First-principles data

At the r2SCAN level, the Bi3AsS3 (010) surface (space group P2_1/m) (film thickness 6.2 Å) shows a surface energy γ of 0.57 J m⁻².
At the r2SCAN+D3(BJ) level, the (100) facet of V5Sn intermetallic (space group Cmmm) (film thickness 8.7 Å) shows a surface energy γ of 2.79 J m⁻².
At the PBEsol level, the (10-10) surface of Ni3Au2CuSn6 (space group P-31m) (6.1 Å film) shows a surface energy γ of 1.09 J m⁻².
According to PBEsol, the (100) facet of RhPt8Al2 intermetallic (space group C2/m) (film thickness 13.3 Å) has a surface energy γ of 2.13 J m⁻².
According to optB88-vdW, the (010) facet of strontium silver zirconium sulfide (Sr2Ag2ZrS5) (space group C2/m) (film thickness 3.9 Å) has a surface energy γ of 0.56 J m⁻².
At the r2SCAN+SOC level, the (100) surface of Mg5HfAu6 (space group C2/m) (20.9 Å film) (remark: doubtful: it includes the strain energy of another functional's geometry) shows a surface energy γ of 0.91 J m⁻².
At the PET-MAD-S 1.6 (machine-learned potential) level, the (10-10) surface of ScGaAl2O6 (space group P-3m1) (5.4 Å film) shows a surface energy γ of 1.16 J m⁻².
According to LDA, the Hf2N2O (010) surface (space group P2_1/m) (film thickness 6.8 Å) (remark: doubtful: it includes the strain energy of another functional's geometry) has a surface energy γ of 1.89 J m⁻².
At the PBEsol level, the (110) surface of ZrNb3C2N2 (space group P4/mmm) (11.1 Å film) shows a surface energy γ of 1.50 J m⁻².
According to r2SCAN, the (110) surface of Ta2AuAl (space group P4mm) (6.0 Å film) has a surface energy γ of 2.04 J m⁻².
At the PET-OMat-S (machine-learned potential) level, the (0001) facet of SrHg3 intermetallic (space group P6_3/mmc) (film thickness 10.2 Å) shows a surface energy γ of 0.38 J m⁻².
At the HSE06 level, the CaZnSbH (11-20) surface (space group R-3m) (film thickness 4.3 Å) shows a surface energy γ of 0.43 J m⁻².
At the r2SCAN+SOC level, the (110) surface of RuSn (space group Pm-3m) (9.0 Å film) shows a surface energy γ of 1.08 J m⁻².
According to LDA, the (010) facet of indium gallium antimonide (In2GaSb3) (space group Imm2) (film thickness 6.8 Å) (remark: doubtful: it includes the strain energy of another functional's geometry) has a surface energy γ of 0.61 J m⁻².
According to MACE-MPA-0 (machine-learned potential), the (10-10) facet of Ti3Ru2Sn3 intermetallic (space group P-62m) (film thickness 18.8 Å) has a surface energy γ of 1.62 J m⁻².
According to PET-OMAD-S (machine-learned potential), the (110) facet of CaMgAgGa intermetallic (space group F-43m) (film thickness 4.9 Å) has a surface energy γ of 0.58 J m⁻².